Calculated properties

| Crystal | Space group | Theory | Magnetic anisotropy constant [MJ/m³] | Magnetic anisotropy energy [meV per magnetic atom] |
|---|---|---|---|---|
| BaVF4 | Cmcm | r²SCAN with spin–orbit coupling | 0.014 | 0.0079 |